Calculated properties

## NiSi$_{2}$, open [11$\bar{2}$] step on the (111) surface, CaF2-type, no reconstruction, vicinal (132) with 7.6 Å wide terraces ending in a complete Si-Ni-Si trilayer, step one trilayer high, 2nd-lowest-energy edge (PBEsol, mid-range μ), minimum edge CN = 5 on Si, +1 Si per period vs. bulk plus terraces
GGA-PBEsol results
remark: the same calculation in r2SCAN+rVV10 missed its lab check
step-edge formation energy per repeat (Δμ at the centre of the window between the elemental limits): 1230 meV
E$_{step}$ per unit length (μ midway between the pure-element limits): 186.3 meV/Å
step energy per repeat unit under Ni-rich conditions (Δμ_Ni = 0 relative to elemental Ni): 1568 meV
step energy per repeat unit under Si-rich conditions (Δμ_Si = 0 relative to elemental Si): 892 meV

## TiN (Fm$\bar{3}$m), step B, running along a close-packed row and exposing a triangular microfacet, on the nitrogen-terminated (111) surface, stepped (332) surface, terraces 13.8 Å across, non-reconstructed one-layer step, edge termination of second-lowest PBEsol formation energy with chemical potentials halfway between their limits, most undercoordinated atom N (2 neighbors), N-enriched by 0.33 atoms per repeat length compared with bulk and terraces
GGA-PBEsol results
remark: the same calculation in r2SCAN+rVV10 missed its lab check; may include a rearrangement that the flat terrace's cell can't make; the unreconstructed terrace may be unstable against steps
step-edge formation energy per repeat (Δμ at the centre of the window between the elemental limits): 2237 meV
E$_{step}$ per unit length (μ midway between the pure-element limits): 751.1 meV/Å
step energy per repeat unit under Ti-rich conditions (Δμ_Ti = 0 relative to elemental Ti): 2884 meV
step energy per repeat unit under N-rich conditions (Δμ_N = 0 relative to elemental N): 1589 meV

## NiAl (Pm$\bar{3}$m), surface step with line direction [001] on the (110) plane, vicinal (320), terrace width = 10.1 Å, step height = 1 layer, unreconstructed, minimum-energy edge termination (PBEsol, midpoint μ), CN_min = 8 (Al), Al excess vs bulk + terraces = 0.5 atoms/period
RPBE on rescaled PBEsol geometries results
remark: the same calculation in r2SCAN+rVV10 missed its lab check
step-edge formation energy per repeat (Δμ at the centre of the window between the elemental limits): 316 meV
E$_{step}$ per unit length (μ midway between the pure-element limits): 108.3 meV/Å
step energy per repeat unit under Ni-rich conditions (Δμ_Ni = 0 relative to elemental Ni): 638 meV
step energy per repeat unit under Al-rich conditions (Δμ_Al = 0 relative to elemental Al): -6 meV

## Cu (Fm-3m), step along [1-10] on the (110) surface, unreconstructed, one layer high, from the vicinal (3 3 -1) surface with terraces 5.3 Å wide
LDA on rescaled PBEsol geometries results
remark: the same calculation in r2SCAN+rVV10 missed its lab check
step formation energy E$_{step}$ per unit cell along the step: 14 meV
step energy per unit length: 5.7 meV/Å

## Mo (Im$\bar{3}$m), surface step with line direction [1$\bar{1}$0] on the (110) plane, unreconstructed, monatomic step, from vicinal (3 3 $\bar{2}$), terrace width 4.7 Å
RPBE on rescaled PBEsol geometries results
remark: the same calculation in r2SCAN+rVV10 missed its lab check
step formation energy E$_{step}$ per unit cell along the step: 641 meV
step energy per unit length: 142.7 meV/Å

## Ir (Fm$\bar{3}$m), open [11$\bar{2}$] step on the (111) surface, unreconstructed, monatomic step, from vicinal (243), terrace width 8.1 Å
LDA on rescaled PBEsol geometries results
remark: the same calculation in r2SCAN+rVV10 missed its lab check
step formation energy E$_{step}$ per unit cell along the step: 1454 meV
step energy per unit length: 310.2 meV/Å

## CoSi2, A step (close-packed, with a square microfacet) on the (111) surface, fluorite structure, unreconstructed, terrace ending in a whole Si-Co-Si layer, one layer high, from the vicinal (112) surface with terraces 8.7 Å wide, second lowest-energy edge termination in PBEsol at midway chemical potentials, whose least coordinated atom is Si with 5 neighbours, stoichiometric
GGA-PBEsol results
remark: the same calculation in r2SCAN+rVV10 missed its lab check
step formation energy E$_{step}$ per unit cell along the step: 1223 meV
step energy per unit length: 325.5 meV/Å

## RuAl (Pm$\bar{3}$m), step running parallel to [011] on Al-terminated (100) terraces, unreconstructed, one layer high, from the vicinal (3 -1 1) surface with terraces 6.3 Å wide, second lowest-energy edge termination in PBEsol at midway chemical potentials, whose least coordinated atom is Al with 4 neighbours, with 1 more Al atom per period than the crystal and its terraces would have
RPBE on rescaled PBEsol geometries results
remark: the same calculation in r2SCAN+rVV10 missed its lab check
step-edge formation energy per repeat (Δμ at the centre of the window between the elemental limits): 1764 meV
E$_{step}$ per unit length (μ midway between the pure-element limits): 413.0 meV/Å
step energy per repeat unit under Ru-rich conditions (Δμ_Ru = 0 relative to elemental Ru): 2393 meV
step energy per repeat unit under Al-rich conditions (Δμ_Al = 0 relative to elemental Al): 1135 meV

## Ru (P63/mmc), step along [-12-10] on the (10-10) surface, unreconstructed, terrace ending in a close pair of planes, one layer high, from the vicinal (40-41) surface with terraces 16.9 Å wide, lowest-energy edge termination in PBEsol, whose least coordinated atom is Ru with 8 neighbours
RPBE on rescaled PBEsol geometries results
remark: the same calculation in r2SCAN+rVV10 missed its lab check
step formation energy E$_{step}$ per unit cell along the step: 211 meV
step energy per unit length: 77.4 meV/Å

## WSi2, step along [1-10] on the (110) surface, C11b structure, unreconstructed, one layer high, from the vicinal (1 1 -1) surface with terraces 7.8 Å wide, third lowest-energy edge termination in PBEsol at midway chemical potentials, whose least coordinated atom is W with 5 neighbours, with 1 fewer Si atom per period than the crystal and its terraces would have
r2SCAN+rVV10 on rescaled PBEsol geometries results
remark: this method missed its lab check; the unreconstructed terrace may be unstable against steps
step-edge formation energy per repeat (Δμ at the centre of the window between the elemental limits): 1772 meV
E$_{step}$ per unit length (μ midway between the pure-element limits): 390.4 meV/Å
step energy per repeat unit under W-rich conditions (Δμ_W = 0 relative to elemental W): 1525 meV
step energy per repeat unit under Si-rich conditions (Δμ_Si = 0 relative to elemental Si): 2019 meV